trigonal niobium sulfide NbS (P-3m1), Pb_Nb, 1 out of 18
functional: DFT (PBEsol)
substitution energy: 3.90 eV

orthorhombic cesium rubidium manganese oxide Cs2RbMnO4(100) surface (Imm2), d_slab = 15.7 Å
functional: HSE06 hybrid DFT
largest spin moment on one atom: 1.646 μB

monoclinic intermetallic TaNb6Mo2(100) surface (C2/m), d_slab = 19.5 Å
functional: HSEsol
density of states within about 0.2 eV of the Fermi level: 0.852 states/eV per atom

tetragonal intermetallic V4W3Cr(110) surface (P4/mmm), d_slab = 10.7 Å
functional: r2SCAN+rVV10
surface energy: 3.41 J/m²

Heusler TiPd2In
functional: PET-OMat-S (machine-learned potential)
remark: without LO-TO splitting
highest zone-center phonon: 173 cm⁻¹

trigonal intermetallic LuAuIn (P31m), Cd_Au (next to 3 In and 6 Lu), 1 out of 9
functional: optB88-vdW
remark: doubtful: it includes the strain energy of another functional's geometry
substitution energy: 1.24 eV

hexagonal tin bromide SnBr2 (P63/m)
functional: HSE06 hybrid DFT
computed band gap: 3.36 eV
lab value: SnBr2 (Pnma): band gap 3.4 eV

orthorhombic francium rubidium hydride FrRb4H5(100) surface (Immm), d_slab = 6.4 Å
functional: HISS
computed smallest direct gap: 2.922 eV